Calculated properties

According to DFT-r2SCAN, an O atom (bonded to 2 Ga and 1 Zn; 3.70 Å from the defect) at interstitial H (charge -1; as a hydroxyl; nearest metals Ga at 2.5 Å, Ga at 2.7 Å, In at 2.8 Å, Ga at 3.2 Å and Zn at 3.2 Å) in amorphous InGaZnO4 (remark: such values missed their lab check; a learned potential made the glass; it may ionize in a larger cell; metals trap two of the electrons, and in HSE06 such forms are almost never as stable as charge +1; includes a lasting rearrangement of the glass) has a C_Q(¹⁷O) of 4.26 MHz and a η (EFG) of 0.77.